Computed values

SevenNet-0 (machine-learned potential) gives Cu2CdSiO2Te2 in C2 a min. optical phonon freq. at Γ (imag. as negative) of -36.53 cm^-1. SevenNet-0 (machine-learned potential) gives Sc6RuSe2 in P-62m a min. optical phonon freq. at Γ (imag. as negative) of 48.31 cm^-1. PET-OMAD-S (machine-learned potential) gives Al₃N₂As in I4̄m2 a min. optical phonon freq. at Γ (imag. as negative) of 142.3 cm^-1. GGA-PBEsol gives Ti2WAl in P4/mmm a min. optical phonon freq. at Γ (imag. as negative) of 190.1 cm^-1. PET-OMat-S (machine-learned potential) gives Ti4ZrSiN2 in P-6m2 a min. optical phonon freq. at Γ (imag. as negative) of 28.92 cm^-1. SevenNet-0 (machine-learned potential) predicts that RuAl2Mo2C5 in R3m has a min. optical phonon freq. at Γ (imag. as negative) of -84.03 cm^-1. GGA-PBEsol gives Sr₂Y₂O₅ in P4/mmm a min. optical phonon freq. at Γ (imag. as negative) of -111.8 cm^-1, an average high-frequency dielectric constant of 4.149, a long-wavelength refractive index n∞ averaged over polarisation directions of 2.037 and a birefringence Δn (ne − no) of 0.009. CHGNet 0.3.0 (machine-learned potential) predicts that CrReO₆ in P4/mmm has a min. optical phonon freq. at Γ (imag. as negative) of -380.0 cm^-1. GGA-PBEsol predicts that LuAgCuAl in F4̄3m has a min. optical phonon freq. at Γ (imag. as negative) of 104.8 cm^-1. HSE06 hybrid DFT gives Sc₄GeAsTe₂ in P2/m a min. optical phonon freq. at Γ (imag. as negative) of 81.39 cm^-1. PET-OMat-S (machine-learned potential) gives WCoNi6 in P4/mmm a min. optical phonon freq. at Γ (imag. as negative) of 134.4 cm^-1. EAM (force field) gives Co₃Ni₅ in Pmm2 a min. optical phonon freq. at Γ (imag. as negative) of 94.98 cm^-1. PET-MAD-S 1.6 (machine-learned potential) gives TiPtSn in P6₃/mmc a min. optical phonon freq. at Γ (imag. as negative) of 56.83 cm^-1. GGA-PBEsol gives ZrRuFeAl in F4̄3m a min. optical phonon freq. at Γ (imag. as negative) of 192.2 cm^-1. GGA-PBEsol gives TiTaO4 in P2/c a min. optical phonon freq. at Γ (imag. as negative) of 60.89 cm^-1. GGA-PBEsol gives LiB in P6₃/mmc a min. optical phonon freq. at Γ (imag. as negative) of 111.1 cm^-1. GGA-PBEsol predicts that TiNi₂Zn in P4/mmm has a min. optical phonon freq. at Γ (imag. as negative) of 167.5 cm^-1. MACE-MPA-0 (machine-learned potential) gives Ca₂MnS₃ in P3̄m1 (remark: not the ground state) a min. optical phonon freq. at Γ (imag. as negative) of 73.34 cm^-1. EAM (force field) predicts that CoNi₅Al in I4mm (remark: doubtful: it relaxed to a cell whose proportions differ from the given one's by over 8%) has a min. optical phonon freq. at Γ (imag. as negative) of 74.07 cm^-1. PET-MAD-S 1.6 (machine-learned potential) predicts that CdTiSeO₆ in P3̄1c has a min. optical phonon freq. at Γ (imag. as negative) of 76.82 cm^-1. Tersoff (force field) predicts that GeSi₅ in P3̄m1 has a min. optical phonon freq. at Γ (imag. as negative) of 63.91 cm^-1. SevenNet-0 (machine-learned potential) predicts that BaSrHf₂O₆ in R3m has a min. optical phonon freq. at Γ (imag. as negative) of -104.5 cm^-1. EAM (force field) predicts that Co₈Pt₃ in C2/m has a min. optical phonon freq. at Γ (imag. as negative) of 60.72 cm^-1. MACE-MPA-0 (machine-learned potential) gives CsLaTa₂O₆ in Fm3̄m a min. optical phonon freq. at Γ (imag. as negative) of -97.33 cm^-1. GGA-PBEsol predicts that Ta₄IrCd₃ in Pmmm has a min. optical phonon freq. at Γ (imag. as negative) of 68.10 cm^-1. MACE-MPA-0 (machine-learned potential) predicts that LaY₂Ni₄Zn₂ in C2/m has a min. optical phonon freq. at Γ (imag. as negative) of 66.83 cm^-1. GGA-PBEsol gives Hf₄ZrAg₅ in P4/mmm a min. optical phonon freq. at Γ (imag. as negative) of 36.61 cm^-1. PET-OMat-S (machine-learned potential) predicts that Pt₂NiTi₃ in R3m has a min. optical phonon freq. at Γ (imag. as negative) of 57.75 cm^-1. PET-OMat-S (machine-learned potential) predicts that In₂Pb in Fm3̄m has a min. optical phonon freq. at Γ (imag. as negative) of 63.16 cm^-1. SevenNet-0 (machine-learned potential) predicts that ScInAl2O6 in Cm has a min. optical phonon freq. at Γ (imag. as negative) of 36.72 cm^-1. GGA-PBEsol predicts that Nb4AlC2 in R-3m has a min. optical phonon freq. at Γ (imag. as negative) of 69.97 cm^-1. PET-OMat-S (machine-learned potential) predicts that Ti4Al2Sn5Ge in Cm has a min. optical phonon freq. at Γ (imag. as negative) of 64.64 cm^-1.